With r2SCAN+rVV10, we obtain for barium-doped HfO2 in the polar Pca2_1 phase, Ba on 9.38% of cation sites with compensating V_O on 4.69% of O sites (no applied stress, one quasirandom Hf29Ba3O61 supercell, single-domain homogeneous reversal by way of the T phase (P4_2/nmc)) (remark: not checked against measurements; a more distorted form of the stress-free polar phase is lower; the tetragonal structure is no minimum here, so the path may pass by others) a transition-state energy for polarization switching, relative to the initial polar state of 68.7 meV per formula unit, a ΔE between final and initial polarization states, E_final − E_initial, with dopants kept on their original sites of 58.7 meV per formula unit and a spontaneous polarisation along c, taken as half the switched charge of 39.8 μC/cm².
Calculations on an O atom (of a hydroxyl; neighbours Zn at 1.98 Å (which has 5 O), Zn at 2.05 Å (4 O), In at 2.33 Å (6 O); H at 1.002 Å; 1.0 Å from the defect) at interstitial H (charge +1; as a hydroxyl; nearest metals Zn at 2.2 Å, Zn at 2.4 Å, Zn at 2.5 Å, Ga at 2.5 Å and In at 2.7 Å) in amorphous In-Ga-Zn-O (In:Ga:Zn = 1:1:2) with r2SCAN (remark: such values missed their lab check; a learned potential made the glass) yield a NQCC C_Q for ¹⁷O of -3.83 MHz and an electric field gradient asymmetry parameter of 0.09.
With r2SCAN, we obtain for polar orthorhombic (Pca21) ZrO2 with Al on 6.25% of the cation sites, Y on 6.25% of the cation sites and compensating vacancies on 3.12% of the O sites (stress-free, one quasi-random Zr28Al2Y2O62 cell, single domain, axis 1 the long one and 3 along the polarization as counted from fluorite) (remark: not checked against measurements; a more distorted form of the stress-free polar phase is lower) a piezoelectric stress constant e33 of -1.79 C m⁻², a piezoelectric stress constant e31 of -1.82 C m⁻², a piezoelectric stress constant e32 of -1.63 C m⁻², a piezoelectric stress constant e15 of -0.25 C m⁻² and a piezoelectric stress constant e24 of 0.80 C m⁻².
With rev-vdW-DF2, we obtain for the reaction SiF2* → SiF* + F* on Ni/Si-terminated NiSi(010) (axes b < a < c) (remark: not checked against measurements) a reaction energy with each species adsorbed separately of -0.41 eV.
Calculations on Hf on Si's site next to Mg on Si's site in β-Si3N4 (P63/m) (charge -1, C1 but nearly Cs symmetry, local vibrational mode: the highest of 2, mostly of atoms other than the defect's Mg) with r2SCAN yield a fractional contribution to the mode's kinetic energy from the larger contributor of 2 nitrogen atoms 1.90 Å from the defect's magnesium of 0.47 and a fraction of the mode's kinetic energy on an N atom 1.90 Å from the defect's Mg (smaller fraction of 2 such atoms) of 0.28.
Calculations on the etch step *Ti + *OH + HF(g) → *Ti-F + H2O(g) (HF turning OH into H2O; once the site has reacted with 1 HF) on bare anatase TiO2(101) (in-plane supercell area: 1.16 nm2) with HSE06-D3(BJ)//r2SCAN+rVV10 (remark: not checked against measurements; the barrier may be largely the molecule's release from another site) yield an activation energy from the adsorbed state of 0.37 eV, an energy of the TS referenced to the separated reactants of -0.34 eV and a transition-state energy relative to the adsorbed products of 0.63 eV.
With ωB97M-V//ωB97X-D3(BJ), we obtain for gaseous W(CO)5(PH3) (name: pentacarbonyl(phosphine)tungsten) (remark: the ion is at best metastable) a ΔE_relax (anion, neutral geometry → anion geometry) of -0.15 eV.
Calculations on the gas-phase dissociative electron attachment e⁻ + Au(C2H4) → Au⁻ + C2H4 with ωB97M-V//ωB97X-D3(BJ) (remark: not checked against measurements; unsure, as CCSD(T) disagrees) yield a thermochemical reaction threshold ΔE(0 K) of -1.42 eV.
Calculations on a neutral Mg atom interacting with a neutral Sr atom in vacuum (different orbitals for different spins, lowest state found) with scalar-relativistic LDA (remark: unlike r2SCAN's) yield a net unpaired electron count at an internuclear distance of 0.7 Å of 2, a net unpaired electron count at an internuclear distance of 0.8 Å of 2, a net unpaired electron count at an internuclear distance of 0.9 Å of 2, a net unpaired electron count at an internuclear distance of 1 Å of 2, a net unpaired electron count at an internuclear distance of 2.6 Å of 0.00 and a net unpaired electron count at an internuclear distance of 2.8 Å of 0.00.
With LAK ΔSCF on r2SCAN geometries, we obtain for an O atom (neighbours Zn at 2.04 Å (which has 4 O), In at 2.09 Å (5 O), Ga at 2.11 Å (5 O), In at 2.16 Å (6 O); 2.79 Å from the defect) at interstitial H (charge -1; as H on metal; nearest metals In at 1.9 Å, In at 2.1 Å, In at 2.9 Å, In at 3.0 Å and Zn at 3.4 Å) in amorphous In-Ga-Zn-O (In:Ga:Zn = 4:1:1) (remark: not checked against measurements; a learned potential made the glass; usually not the lowest form at this charge; without the cell's charged background, about 0.2 eV higher per unit of positive charge) an EB(O 1s) − ⟨EB(O 1s, defect-free film)⟩ of -0.25 eV.
With r2SCAN, we obtain for an O atom (bonded to 2 In and 1 Zn at 1.97 to 2.08 Å) in non-crystalline InGaZnO4 formed by cooling at 270 kelvin per picosecond (no defects, quench #1) (remark: such values missed their lab check; a learned potential made the glass) a NQCC C_Q for ¹⁷O of 5.69 MHz and an electric field gradient asymmetry parameter of 0.04.
With HSE06-D3(BJ)//r2SCAN+rVV10, we obtain for the reaction Y* + HfCl4(g) → [1 Hf in Y's place, with 1 Cl adsorbed]* + YCl3(g) at a top Y atom (originally bonded to 5 O) on clean Y2O3(111) slab with the bixbyite structure (in-plane supercell area: 1.94 nm2) (remark: not checked against measurements) a calculated reaction energy of the conversion reaction of -2.00 eV.
With LDA, we obtain for Li/Sc co-substituted wurtzite ZnO with cation-site fractions of 8.33% Li and 8.33% Sc (zero stress, single Zn40Li4Sc4O48 SQS, monodomain state) (remark: not checked against measurements) a stiffness matrix element C11 of 198 GPa, a stiffness matrix element C12 of 124 GPa, a stiffness matrix element C13 of 104 GPa, a stiffness matrix element C33 of 167 GPa and a stiffness matrix element C44 of 37 GPa.
With PBE0-D3(BJ)//ωB97X-D3(BJ), we obtain for the gas-phase dissociative ionization e⁻ + GeH2(OMe) → GeH(OMe)⁺ + H + 2 e⁻ (remark: not checked against measurements) a thermochemical reaction threshold ΔE(0 K) of 10.44 eV.
With r2SCAN-D4/SMD//B3LYP-D4, we obtain for the aqueous cleavage of the Sn-O bond of Sn(OH)3-OSn(OH)3 (a cluster model of SnO2) by OH⁻ (2 further explicit waters, etchant at 1 mol/L, hydrolysis) (remark: this method missed its lab check; the change with temperature is unreliable; the metal has fewer neighbors than in many solids, so may react far more easily than its film; the metal may hold too few waters; ωB97M-V's barriers on metals are below measured ones; forms with a further bridge, which can be much lower, were left out) a log10(k_Eyring/s⁻¹) per bond at 80 °C with 1 mol/L etchant of 6.0.
Calculations on the (Vac(Ge) + Vac(Ge)) complex in germanium (at the measured lattice, charge -2, spin 1, about C2h symmetry, nucleus: Ge with 4 Ge at 2.45 to 2.51 Å, 4.0 Å from the atom with the most spin, mean of 4 alike) with HSE06 (remark: the ground state is unsure; probably depends on the cell's size; the isotropic part lacks core polarization) yield a ⁷³Ge hyperfine principal value A1 (ordered by increasing magnitude) of -5.20 MHz, a ⁷³Ge principal hyperfine coupling constant of intermediate magnitude of -5.35 MHz and a ⁷³Ge principal hyperfine coupling constant (largest in magnitude) of -7.32 MHz.
Calculations on one F atom replacing one O atom in amorphous In-Ga-Zn oxide (In:Ga:Zn atomic ratio 1:3:2) (O site, originally CN = 3 with r(O–Ga) = 1.87, 1.87, 1.88 Å) with r2SCAN (remark: a learned potential made the glass; not checked against measurements; one site in one model) yield an incorporation energy of ½F2 into the O vacancy (initial charge 0, final charge +1, Fermi energy at the CBM, negative if exothermic) of -4.35 eV and an incorporation energy of ½F2 into the O vacancy (initial charge +2, final charge +1, Fermi energy at the CBM, negative if exothermic) of -5.13 eV.
Calculations on the gas-phase reaction HCl + Si(OH)3(Si(OH)3) → SiH(OH)3 + SiCl(OH)3 (second reactant: a molecular model of an oxygen vacancy, which is an Si-Si bond; surface modeled: silica) with ωB97X-D3(BJ) yield a length of the newly formed H–Si bond in the first product of 1.48 angstrom, a Mayer bond index for the H-Si bond formed in the first product of 0.96, a r(Si–Cl) for the bond formed in the second product of 2.06 angstrom, a Mayer bond order of the second product's new silicon–chlorine bond of 1.13 and a Si Hirshfeld charge (product 2) of 0.52 e.
Calculations on an O atom (bonded to 1 In, 1 Ga and 1 Zn at 1.83 to 2.08 Å) in amorphous In-Ga-Zn-O (In:Ga:Zn = 2:1:3) (no defects, quench #1) with HSE06 on r2SCAN geometries (remark: such values missed their lab check; a learned potential made the glass) yield a NQCC C_Q for ¹⁷O of 5.45 MHz.
Calculations on a C atom (bonded to 4 Si at 1.87 to 1.88 Å; 0.8 Å into the 4H-SiC from the interface) in a stack of SiO2/4H-SiC(11-20) stack with r2SCAN ΔSCF on HSE06 geometries (remark: atoms' shifts narrowly missed their lab check; one small model of the interface) yield a core-level shift (CLS) of C 1s from its mean binding energy at interior sites of the 4H-SiC of 0.11 eV.
With B2GP-PLYP-D3(BJ)//ωB97X-D3(BJ), we obtain for the gas-phase ion-pair formation e⁻ + WO2(OiPr)2 → WO(OiPr)2⁺ + O⁻ + e⁻ (remark: not checked against measurements) a thermochemical reaction threshold ΔE(0 K) of 12.57 eV.
Calculations on the aqueous conversion of [MoO2(C2H3O3)(OH)(H2O)] (distorted octahedral, singlet, ligand bound by 1 alcohol OH and 1 carboxyl O, protonated at coordinated alcohol O) to [MoO2(C2H2O3)(H2O)2] (octahedral, singlet, ligand bound by 1 alcohol O and 1 carboxyl O) (balanced by liquid water; ligand, in any protonation state: glycolate) with LC-ωPBE-D3(BJ)/SMD//B3LYP-D4 with no outer waters (remark: not checked against measurements) yield a Gibbs energy change under standard-state conditions at 25 °C of 9.9 kJ/mol.
With r2SCAN-D4/SMD//B3LYP-D4 with no outer waters, we obtain for the aqueous conversion of [Zn(OH)(H2O)5]⁺ (octahedral, singlet) to [Zn(OH)(H2O)3]⁺ (tetrahedral, singlet) (balanced by liquid water) (remark: not checked against measurements) a Gibbs energy change under standard-state conditions at 25 °C of 8.0 kJ/mol.
Calculations on anti-site disordering in scandium trialuminide (Pm-3m, no. 221) (S_LRO = 0.90, versus 1 for the ordered crystal and 0 for random site occupancy) with PBEsol yield a d_min(Sc–Sc) of 2.91 angstrom, a d_min(Sc–Al) of 2.81 angstrom and a d_min(Al–Al) of 2.76 angstrom.